Crystal, Symmetry, System, Functional, Remark, ⁴⁷Ti anisotropic hyperfine coupling b (A∥ = a + 2b) [MHz]
rutile titanium dioxide, -, "substitutional tantalum on the titanium site, charge 0, spin 1/2, about C2v symmetry, nucleus: Ti with 6 O at 1.86 to 2.03 Å, 2.86 Å from the atom with the most spin, the lower in isotropic coupling's size of 2 such", HSE06 hybrid DFT, "hardly checked against measurements for such a metal; the defect's images may have set the spin's place; the orbital term is left out, and may be large", -1.02
MgO, Fm-3m, "B on Mg's site next to Ti on Mg's site, charge -1, spin 1, about Cs symmetry, nucleus: Ti with 6 O at 2.08 to 2.28 Å and 1 B at 2.17 Å, part of the defect and with the most spin", r2SCAN on HSE06 geometries, "transition-metal guests' couplings missed their lab check; the orbital term is left out, and may be large; in a test radical the isotropic part was over 25% off the all-electron value", -5.11
orthorhombic hafnium oxide (HfO2), Pca21, "pair made of substitutional titanium on the hafnium site and substitutional silicon on the hafnium site, charge -3, spin 3/2, about C1 symmetry, nucleus: Ti with 7 O at 2.19 to 2.40 Å, part of the defect and with the most spin", r2SCAN on HSE06 geometries, "transition-metal guests' couplings missed their lab check; a state with opposed spins is lower; the ground state is unsure; the electron may be partly the host's own; the orbital term is left out, and may be large; in a test radical the isotropic part was over 25% off the all-electron value", -1.44
4H-SiC, P63mc, "S on C's site next to Ti on Si's site, 4H polytype, charge +1, spin 1/2, on the quasi-cubic site of C and the quasi-cubic site of Si, about Cs symmetry, nucleus: Ti with 4 C at 1.97 to 2.40 Å, 1 S at 2.39 Å and 1 Si at 2.64 Å, part of the defect and with the most spin", DD-PBE0 on HSE06 geometries, "transition-metal guests' couplings missed their lab check; not fully relaxed; the orbital term is left out, and may be large", 11.0